First-principles data

Al₂CoTi [R3̄m] | PET-OMat-S (machine-learned potential) | lowest zone-center optical phonon frequency (negative if imaginary) 90.46 1/cm
GeLa₃S₂ [Immm] | PBEsol | lowest zone-center optical phonon frequency (negative if imaginary) 95.13 1/cm
PtSrZn [P6̄2m] | PBEsol | lowest zone-center optical phonon frequency (negative if imaginary) 51.67 1/cm
Fe₂MnNi₂Pd [P4mm] | MACE-MPA-0 (machine-learned potential) | lowest zone-center optical phonon frequency (negative if imaginary) 85.49 1/cm